amorphous Al2O3 with 7.2 F per nm², surface Al atom (bonded to 2 F and O, and to Cl of the adsorbate; 0.2 Å above the adsorbate-free surface's top heavy atom) beside reacted SiHCl3 (split into Cl2HSi (on O) and Cl (on Al)), coverage 0.90 per nm² by PBEsol ΔSCF on r2SCAN+rVV10 geometries (remark: its lab check passed, but had no case like this; one small patch, and a learned potential made the glass; the surface is metastable, as it has a lower form; other products may be lower) -> core-level Al 2p3/2 binding-energy shift (relative to the substrate's own line) -0.33 eV
AlN(0001), with three F for every four top Al atoms, surface Al atom (bonded to 3 N and F; 1.8 Å below the adsorbate-free surface's top heavy atom) beside intact adsorbed InMe3, coverage 1.00 per nm² by PBEsol ΔSCF on r2SCAN+rVV10 geometries (remark: its lab check passed, but had no case like this; the slab has an unscreened polarization field; partly dissociated, with a bond stretched by over 18%; the slab's own field lowers the top's lines by roughly 0.55 eV against the substrate's; at best metastable, as a reacted form is lower; a bond of the surface opens) -> core-level Al 2p3/2 binding-energy shift (relative to the substrate's own line) 0.83 eV